Simulation summary

| Crystal | Symmetry | Method | Result |
|---|---|---|---|
| Tl₂AgCuI₄ | I-42m | DFT-HSE06 | calculated min. direct gap 1.80 eV |
| SrBe₂P₂ | I4/mmm | r²SCAN+rVV10 | calculated min. direct gap 1.11 eV |
| OsS2 | Pnnm | DFT-HSE06 | calculated min. direct gap 1.13 eV |
| Cs2OsO4F2 | Cmc21 | DFT-r2SCAN | calculated min. direct gap 2.62 eV |
| Al2B3O6N | P63mc | DFT-HSE06 | calculated min. direct gap 8.71 eV |
| ZrTi₂S₆ | C2/m | DFT-HSE06 | calculated min. direct gap 1.31 eV |
| K₂BaCl₄ | I4/mmm | DFT-HSE06 | calculated min. direct gap 6.56 eV |
| BaGaSbO | Pmc21 | DFT-HSE06 | calculated min. direct gap 1.64 eV; calculated band gap including spin-orbit coupling 1.50 eV |
| Ag₂SrSnSe₄ | I222 | DFT-HSE06 | calculated min. direct gap 1.02 eV |
| Mg₂ZnBN₃ | R3m | DFT-HSE06 | calculated min. direct gap 2.13 eV |
| CsKCO₃ | P6₃/mmc | DFT-r2SCAN | calculated min. direct gap 4.79 eV |
| Ba₅Sb₄ | Cmce | r²SCAN+rVV10 | calculated min. direct gap 0.81 eV |